| Compound | Space group | Case | Method | Remark | Result |
|---|---|---|---|---|---|
| diffusion of the pair of substitutional O and a vacancy on N sites in bulk rock-salt TiN | - | - | RPBE | not checked against measurements | migration energy 3.01 eV |
| gas-phase reaction Pd(hfac)2 → Pd(hfac) + hfac | - | hfac: hexafluoroacetylacetonato | PBE0-D3(BJ) | - | d(Pd-O) to the leaving ligand in the reactant 1.975 Å; total Wiberg-Mayer bond index to the leaving ligand 0.80; net Bader charge on the leaving group in the reactant -0.52 e; unrelaxed electronic dissociation energy 400 kJ/mol |
| gas-phase bond fission of SiH2FCl yielding SiHFCl + H | - | - | r²SCAN-D4//ωB97X-D3(BJ) | not checked against measurements | bond strength (BDE, 0 K) 3.77 eV |
| Ge2LiSr | #62 | at the r2SCAN equilibrium geometry, lattice constants ordered b < a < c | PBEsol | - | G/A (ballistic) across (001) 0.121 ×10¹⁵ S/m²; G/A (ballistic) across (100) 0.292 ×10¹⁵ S/m²; G/A (ballistic) across (010) 0.310 ×10¹⁵ S/m²; G/A (ballistic) across (110) 0.293 ×10¹⁵ S/m²; G/A (ballistic) across (101) 0.254 ×10¹⁵ S/m²; G/A (ballistic) across (011) 0.293 ×10¹⁵ S/m² |
| CoSi2 (cobalt disilicide) | - | A-type step on the (111) surface, structure: fluorite (C1), reconstruction: none, terrace termination: full Si-Co-Si layer, step height: one layer, vicinal surface: (112), terrace width: 8.7 Å, edge termination: third lowest in PBEsol energy at mid-range μ, least coordinated atom: Co (CN 4), Si deficiency relative to bulk and terraces: 1 per period | r²SCAN+rVV10 on rescaled PBEsol geometries | such dipoles came out smaller than the few measured ones | step-edge dipole p_step per unit cell along the step (positive if the work function drops) 0.687 D |
| Ta2Si (ditantalum silicide) | #140 | single-crystalline, (101) top surface, in-plane current with I ⟂ [11-1], specularity parameter p = 0 at all surfaces | r²SCAN + a Boltzmann size-effect model | not checked against measurements; its bulk resistivity comes from a calculation that missed its lab check | resistivity of a 5 nm wide square wire at 295 K 76.1 micro-ohm cm; resistivity of a 10 nm wide square wire at 295 K 57.9 micro-ohm cm; resistivity of a 20 nm wide square wire at 295 K 48.9 micro-ohm cm |
| hydroxylated α-cristobalite SiO2(101) (single silanols, 4.9 OH/nm²) | - | O atom (in C6H20HfN3O3Sn; bonded to H, Sn and Hf) of the adsorbed product of the step Sn-O-H* + Hf(NMe2)4 → Sn-O-Hf(NMe2)3* + HNMe2 (earlier: SnCl4 binds at O-H and loses Cl as HCl, then H2O replaces the grafted group's Cl with OH, releasing HCl (three times)), adsorbate coverage of 0.61 per nm² | PBEsol ΔSCF on r²SCAN+rVV10 geometries | not checked against measurements; the product may have lower forms | O 1s chemical shift referenced to the oxygen atom bonded to 2 H in the free H2O molecule -2.21 eV |
| CO2 adsorbate on Si-terminated RhSi(011) with the MnP structure (lattice axes b < a < c) | - | - | rev-vdW-DF2 | this method missed its lab check | ΔE_ads (negative for stable adsorption) -0.76 eV; formation energy relative to H2O(g), CH4(g) and H2(g) 1.22 eV |
| clean Ru(0001) surface | - | reaction Hf(NMe2)4 → Hf(NMe2)3* + NMe2* (Hf(NMe2)4 = tetrakis(dimethylamido)hafnium) at a full inhibitor layer of butanal (bound by butanal → C4H7O* + ½ H2; 3.8 per nm²), less one molecule per cell,, 1.57 nm² supercell, gas pressure 10 Pa | transition-state theory on rev-vdW-DF2//r²SCAN+rVV10 | not checked against measurements; a higher saddle may lie on the way; the inhibitors move aside, over an unknown barrier; with estimated vibrations | lg(k/s⁻¹) for the reaction starting from the adsorbed state, 250 °C 12.5 |
| gaseous IrOBr⁺ | - | doublet, cation of: bromooxoiridium | r²SCAN-D4//ωB97X-D3(BJ) | - | ΔE_el(doublet → quartet) 0.17 eV |
| CoSi | P213 | free-standing 0.62 nm thick (110) film, 12 atomic layers, both faces Si-terminated and cut 0.58 Å above the next Co/Si layer, 300 K, current along [1-10] | r²SCAN | not checked against measurements; magnetic here, unlike the bulk, perhaps spuriously; functionals differ widely on its moments | G_ball/W (ΔE_F = -0.2 eV) 1.90 G₀/nm; G_ball/W (ΔE_F = -0.1 eV) 1.49 G₀/nm; G_ball/W (ΔE_F = +0.1 eV) 1.22 G₀/nm; G_ball/W (ΔE_F = +0.2 eV) 1.85 G₀/nm |
| polar Pca2₁ Hf0.5Zr0.5O2 with cation-site fractions of 6.25% Y and 6.25% Ta | - | (001)-oriented film at 0% biaxial strain, single Hf14Zr14Y2Ta2O64 special quasirandom structure | r²SCAN+rVV10 | not checked against measurements | a 5.255 Å; cell length b 5.050 Å; unit-cell parameter c 5.073 Å |
| monoclinic zirconia | #14 | Pb-on-Zr substitution (PbZr), ground-state configuration in each charge state | HSEsol | the supercell may bias an open shell's anisotropy; not checked against measurements | lowest principal value of the force dipole tensor at defect charge q = +1, Fermi level at the top of the valence band (positive when it dilates the crystal) 2.0 eV; median eigenvalue of P_ij for q = +1 and E_F = E_v (positive = lattice expansion) 6.7 eV; highest principal component of the elastic dipole tensor, P_max (charge state +1, Fermi level at the valence band maximum, positive for expansion of the host) 9.9 eV |
| a-Si3N4 with an areal density of 4.3 per nm² for NH2 and 4.3 per nm² for NH | - | reaction N-H* + HfCl4 → N-HfCl3* + HCl at a full inhibitor layer of HCOOH (bound by HCOOH + NH2* → CHO2* + NH3; 4.3 per nm²), less one molecule per cell,, 1.16 nm² supercell, gas pressure 10 Pa | transition-state theory on r²SCAN+rVV10 | not checked against measurements; its edge-sharing tetrahedra may be unusually reactive; one patch of a glass that a learned potential made; the slab has a lower form; with estimated vibrations | log10(r_net / s⁻¹) per site at 150 °C, competing reactions neglected -6.7; log10(r_net / s⁻¹) per site at 250 °C, competing reactions neglected -2.5; log10(r_net / s⁻¹) per site at 350 °C, competing reactions neglected -0.6 |
| initially bare diamond(100), with symmetric dimers (2×1), after adsorbing 7.9 H per nm² | - | reaction 1/2 H2(g) → H(surface), 1.01 nm² cell | RPBE//r²SCAN+rVV10 | r2SCAN+rVV10 missed its lab check on metals; r2SCAN+rVV10's magnetism here may be an artefact | avg. reaction energy, zero to current coverage -1.86 eV; avg. reaction energy, initial coverage 4.0 nm⁻², final coverage as stated -1.84 eV |
| otherwise pristine 2×1-reconstructed silicon (001) surface | - | band of the Ge-Cl stretch of Cl bonded to Ge (one mode per cell) at the reacting site before the step Cl* + H* → HCl(g) (at the two atoms of one dimer (Ge-Cl and Ge-H)), cell area 2.4 nm² | PBEsol | - | mean bond length ⟨r⟩ of the stretching bonds 2.189 Å |
| Ta_Mo with an adjacent Te vacancy in freestanding single-layer 2H-MoTe2 | - | - | HSE06 | the defect holds the carrier little better than the perfect sheet does; such values missed their lab check | (−1/−2) charge transition level above the VBM 1.79 eV; (−1/−2) charge transition level below the CBM -0.22 eV; (-1/-2) charge transition level relative to the vacuum level -3.42 eV |
| InGaZnO4 with an amorphous structure | - | Ga atom (bonded to 5 O; to 4 O without the defect; 2.96 Å from the defect) at interstitial H (charge +1; as a hydroxyl; nearest metals Zn at 2.5 Å, In at 2.6 Å, Ga at 3.0 Å, In at 3.0 Å and In at 3.2 Å) | LAK on r²SCAN geometries | such values missed their lab check; a learned potential made the glass; includes a lasting rearrangement of the glass | ⁷¹Ga quadrupolar coupling constant C_Q 29.8 MHz |
| free-standing 2H-WSe2 monolayer with an adsorbed W atom | - | - | r²SCAN+rVV10 | the same atoms are lower as another defect; such values missed their lab check | (+2/+1) charge transition level above the VBM -0.55 eV; (+2/+1) charge transition level below the CBM 2.25 eV; (+2/+1) charge transition level relative to the vacuum level -5.89 eV; (+1/0) charge transition level above the VBM 0.37 eV; (+1/0) charge transition level below the CBM 1.33 eV; (+1/0) charge transition level relative to the vacuum level -4.98 eV |
| CH3CH2CH2 on the Si-terminated (111) surface of C54-phase TiSi2 | - | - | rev-vdW-DF2 | - | smallest bond length between C of the adsorbate and Si of the surface 1.92 Å; length of the C–C bond in the adsorbed state 1.53 Å |
| the reaction CHCHCH* → C2H2* + CH* on Al/Ir-terminated IrAl(110) | - | - | rev-vdW-DF2 | this method missed its lab check; a much lower path may exist | activation barrier relative to the adsorbed reactant 1.34 eV |
| ordered PbZr0.5Ti0.5O3 | #160 | Si interstitial (Si(i)) | r²SCAN with HSE06 band edges | a lower state may be missing; the host's gap is unsure | (+4/+2) charge transition level above the VBM 2.97 eV; (+4/+2) charge transition level below the CBM 0.90 eV |
| clean Ir(111) surface | - | surface Ir atom (bonded to 9 Ir, and to N and Hf of the adsorbate; 0.2 Å above the adsorbate-free surface's top heavy atom; one of 2 alike) beside the adsorbed product of the step Hf(NMe2)4 → Hf(NMe2)3* + NMe2*, adsorbate coverage of 0.98 per nm² | r²SCAN on r²SCAN+rVV10 geometries | the product may have lower forms | ground-state QTAIM charge of Ir -0.02 e; Ir Bader charge (core-hole state, incl. hole charge) -0.16 e |
| SiF2CH3 adsorbate on PtSi(011) with Si termination, indexed with axes b < a < c | - | - | rev-vdW-DF2 | this method missed its lab check | formation energy w.r.t. CH4(g) + SiH4(g) + HF(g) + H2(g) -3.30 eV |